DFT results

With r2SCAN, we obtain for nitrogen-site phosphorus (site 3 of 6) in AlIn3Sc4N8 (space group Pmm2, no. 25) (substituted fraction x = 1/16) a lattice constant a of 3.240 Å, a lattice constant b of 6.509 Å, a lattice constant c of 9.109 Å, a mean distance from the doped site to its 6 nearest neighbours of 2.440 Å and a change in volume per atom of 4.409 %. Calculations on arsenic-site sulfur (site 4 of 8) in Al3Ga2In3As8 (space group Cm, no. 8) (substituted fraction x = 1/24) with LDA (remark: doubtful: it includes the strain energy of another functional's geometry) yield a substitution energy of -0.11 eV. Calculations on the neutral sulfur self-interstitial in Sn3TiS4Se4 (space group Pm, no. 6) (24-atom supercell, referenced to the pure elements) with LDA (remark: doubtful: it includes the strain energy of another functional's geometry) yield a defect formation energy of 0.12 eV. With optB86b-vdW, we obtain for germanium-site lead in Ir2LaGeP (space group Cmme, no. 67) (substituted fraction x = 1/6) a density of states within about 0.4 eV of the Fermi level of 0.569 states/eV per atom. Calculations on a sheet of NbSn3S8 (space group C2/m) (1 layer) with HSE06+D3(BJ) yield a calculated band gap of 0.00 eV. Calculations on the (10-10) Al2GaAs3 surface (space group P6_3mc, no. 186) (slab thickness = 3.5 Å) with GW (G0W0@r2SCAN) yield a calculated smallest direct gap of 3.880 eV. With BEEF-vdW, we obtain for nitrogen-site carbon in TaKN2 (space group I-42d, no. 122) (substituted fraction x = 1/16) (remark: doubtful: it includes the strain energy of another functional's geometry) a substitution energy of 3.61 eV. Calculations on neutral antisite ruthenium on the cobalt sublattice (next to 9 Co and 3 Ni) in NiCo2Ru (space group P3m1, no. 156) (36-atom supercell, referenced to the pure elements) with r2SCAN yield a defect formation energy of 0.40 eV.